Y2CoAl (P4/mmm), (110) surface, 4.8 Å film by DFT (PBEsol) → specific surface energy 1.22 J m⁻²
Ti5ZnAl2 (C2/m), Cd substituting for Al, 1 in 8 by DFT (PBEsol) (remark: doubtful: it relaxed to a cell whose proportions differ from the given one's by over 8%) → density of states N(E) averaged over approximately E<sub>F</sub> ± 0.4 eV 1.005 states/eV per atom
Mn<sub>2</sub>Ni<sub>4</sub>Zn<sub>3</sub> (C2/m) by HISS → theoretical E<sub>gap</sub> 0.00 eV
TiNb<sub>2</sub>V<sub>2</sub>B<sub>6</sub> (Cmmm) by hybrid DFT (HSE06) → density of states N(E) averaged over approximately E<sub>F</sub> ± 0.4 eV 0.188 states/eV per atom
Hf<sub>2</sub>PdGe<sub>2</sub> (P4/mbm) by mBEEF → density of states N(E) averaged over approximately E<sub>F</sub> ± 0.2 eV 0.377 states/eV per atom
RbBrCl2 (P63/mmc), Se substituting for Br, 1 in 8 by hybrid DFT (HSE06) → theoretical highest occupied to lowest unoccupied eigenvalue gap 1.575 eV, net μ<sub>spin</sub> per cell 1 μ_B, maximum local spin moment 0.534 μ_B
tin ditelluride (SnTe<sub>2</sub>) (Pa-3), (1 1 0) surface plane, t<sub>film</sub> = 10.6 Å by hybrid DFT (HSE06) (remark: doubtful: this k-mesh is coarse for a metal) → ionisation energy 4.42 eV
Ti<sub>3</sub>Pd<sub>2</sub>Al<sub>2</sub> (R-3m), neutral V<sub>Ti</sub> defect (next to 6 Al, 6 Pd and 2 Ti), 28-atom supercell by PBEsol+DMFT → largest paramagnetic-state d-shell local moment at long times 0.909 μ_B, maximum short-time (τ = 0) d-shell moment 1.805 μ_B
Ba<sub>3</sub>Rh<sub>2</sub>BiO<sub>9</sub> (P-3m1), neutral V<sub>Rh</sub> defect, 30-atom supercell, referenced to the pure elements by optB88-vdW (remark: doubtful: it includes the strain energy of another functional's geometry) → energy of formation 4.11 eV
YbAl<sub>2</sub>Ge<sub>2</sub> (P-3m1), (0001) surface plane, t<sub>film</sub> = 20.2 Å by r²SCAN+SOC → E<sub>vac</sub> − E<sub>F</sub> 4.05 eV
NiZnAs (P4/nmm) by DFT (PBEsol) (remark: without LO-TO splitting) → maximum zone-center phonon frequency (no LO-TO splitting) 256 cm-1
MgHgZnTe<sub>3</sub> (Cm) by HSEsol → electron effective mass 0.11 m_0
CuCdHgAlSe4 (I-4) by DFT-LDA (remark: doubtful: the gap is so narrow that the bands may be crossed or inverted) → theoretical E<sub>gap</sub> 0.14 eV
BaAlGaSe<sub>4</sub> (Ama2) by TASK → direction-averaged hole mass m<sub>h</sub> (harmonic mean) 0.828 m_0
FeCoNi (Pnma), (0 0 1) surface plane, t<sub>film</sub> = 3.7 Å by HISS → magnetic moment 2.02 Bohr magnetons per atom
Li<sub>7</sub>TaO<sub>6</sub> (R3), Sn<sub>Li</sub> defect (site 1 of 3), substituted fraction x = 1/14 by DFT (PBEsol) → theoretical largest eigenvalue gap in the neighborhood of the Fermi level 2.035 eV, theoretical highest occupied to lowest unoccupied eigenvalue gap 0.435 eV
Ni<sub>2</sub>CuIn<sub>2</sub>, (11-20) surface slab, ~8 Å thick, indexed on the ordered crystal's axes by hybrid DFT (HSE06) → density of states N(E) averaged over approximately E<sub>F</sub> ± 0.2 eV 0.447 states/eV per atom
Ca<sub>2</sub>LaAg<sub>2</sub>Al<sub>7</sub> (R-3m) by PET-OMAD-S (machine-learned potential) → volume 20.1 Å^3/atom
LaPt<sub>2</sub>Ge (Pnma) by PET-OMat-S (machine-learned potential) → compression modulus 114 GPa
Ru<sub>5</sub>Rh (P-6m2) by DFT (r2SCAN) → volume 13.5 Å^3/atom
Mg<sub>5</sub>Zn (P-6m2), (11-20) surface plane, t<sub>film</sub> = 6.3 Å by DFT-LDA → E<sub>vac</sub> − E<sub>F</sub> 2.97 eV
Au4Cu (I4/mmm), (101) surface, 8.5 Å film by hybrid DFT (HSE06) (remark: doubtful: it includes the strain energy of another functional's geometry) → specific surface energy 1.11 J m⁻²; vs expt.: Cu0.2Au0.8 (alloy): mean surface energy = 1.14 J/m² (1123 K)
Mo<sub>3</sub>Si<sub>4</sub> (I4/mmm), neutral V<sub>Mo</sub> defect (10-fold site), Si-rich environment, 35 atoms per supercell by DFT (PBEsol) → energy of formation 2.89 eV
Mg<sub>2</sub>PbSnSe<sub>4</sub> (Pmm2), neutral V<sub>Se</sub> defect (site 3 of 4), 32-atom supercell, referenced to the pure elements by PET-OMat-S (machine-learned potential) → energy of formation 2.35 eV
Sc<sub>3</sub>Hf<sub>4</sub>Zr<sub>4</sub> (Immm), (0 0 1) surface plane, t<sub>film</sub> = 17.4 Å by r²SCAN+SOC → density of states N(E) averaged over approximately E<sub>F</sub> ± 0.2 eV 1.235 states/eV per atom
orthorhombic beryllium silicon nitride, Ge<sub>Be</sub> defect, substituted fraction x = 1/8 by HISS → theoretical largest eigenvalue gap in the neighborhood of the Fermi level 3.209 eV, theoretical highest occupied to lowest unoccupied eigenvalue gap 2.947 eV
Hf<sub>4</sub>CuP (P4/mcc), (1 0 1) surface plane, t<sub>film</sub> = 8.1 Å by r²SCAN+SOC → E<sub>vac</sub> − E<sub>F</sub> 3.65 eV
Ga3PAsSb (P3m1), neutral P-on-Ga antisite (next to 3 As and 1 P), 36-atom cell, from the pure elements by DFT (PBEsol) → energy of formation 2.25 eV
YRh4B4 (P42/nmc), N substituting for B, 1 in 16 by hybrid DFT (HSE06) → substitution energy E<sub>sub</sub> 1.61 eV
Rb2Cu2Mn2Te3S (C2) by PET-OMat-S (machine-learned potential) (remark: not the ground state) → volume 28.2 Å^3/atom
HfZr<sub>3</sub>Al<sub>2</sub> (P-3m1) by DFT (r2SCAN) → calculated density 6.881 g/cm3, mean nearest-neighbor separation 2.865 Å, length of lattice vector a 4.879 Å, c-axis length 5.924 Å, mean Zr–neighbor distance (11 nearest neighbors) 3.077 Å, mean Hf–neighbor distance (11 nearest neighbors) 3.139 Å
TiTa<sub>4</sub>Nb<sub>5</sub> (P4/mmm), (1 0 1) surface plane, t<sub>film</sub> = 9.6 Å by DFT (PBEsol) (remark: doubtful) → density of states N(E) averaged over approximately E<sub>F</sub> ± 0.2 eV 1.214 states/eV per atom